First-principles data

amorphous InGaZnO4 with a low mass density of 4.75 g cm⁻³, Zn atom (neighbours O at 1.89, 1.91, 1.96 and 2.16 Å; nearest metal In at 3.10 Å; 4.48 Å from the defect) at interstitial H (charge 0; as H on metal; nearest metals Zn at 1.7 Å, In at 2.6 Å, In at 2.8 Å, In at 3.0 Å and Ga at 3.2 Å)
functional: HSE06 on r2SCAN geometries
remark: a learned potential made the glass; the structure isn't a minimum in HSE06; the isotropic part lacks core polarization; this form is never the stable one in HSE06
isotropic ⁶⁷Zn hyperfine coupling: -0.5 MHz
principal ⁶⁷Zn hyperfine value (smallest in size): -1.1 MHz
principal ⁶⁷Zn hyperfine value (middle in size): 1.2 MHz
principal ⁶⁷Zn hyperfine value (largest in size): -1.6 MHz